1. YOF in Pnma, orthorhombic: PBEsol θ_D from elastic constants 430.8 K
2. LaZn2P2 in I4/mmm: HSE06 formation energy from the elements -0.75 eV/atom